formation of CH2CH2I* and H* from CH3CH2I* on the Rh(111) slab with EtCp preadsorbed at a surface density of 1.9 nm⁻², 1.57 nm² cell by harmonic transition-state theory on r2SCAN+rVV10//rev-vdW-DF2 (remark: the same calculation in rev-vdW-DF2 missed its lab check on clean surfaces' barriers; the barrier may be too high, as the path starts above the reactants' lowest state; any barrier to entering the layer is left out; only an estimate, as no saddle converged; the slab's lower magnetic state isn't used; may be too fast, as any rise to the separated fragments isn't counted; a reactant or product has no intact minimum; further bonds break past the saddle) -> log10 of the unblocked reaction probability per gas-surface encounter at 300 °C (no blocking by the layer) -0.2
CH3OH* dissociating into CH3O* and H* on Mo (110) precovered with 1.1 methylbenzene per square nanometre, 1.75 nm² cell by harmonic transition-state theory on RPBE//rev-vdW-DF2 (remark: any barrier to entering the layer is left out) -> log10 of the unblocked reaction probability per gas-surface encounter at 300 °C (no blocking by the layer) -4.6
elementary step HCOOH* → HCOO* + H* on PF3-covered Ru(0001) with 2.9 preadsorbed PF3 per nm², 1.02 nm² cell by harmonic transition-state theory on optB88-vdW//rev-vdW-DF2 (remark: the same calculation in rev-vdW-DF2 missed its lab check on clean surfaces' barriers; any barrier to entering the layer is left out) -> log10 of the unblocked reaction probability per gas-surface encounter at 300 °C (no blocking by the layer) 0.0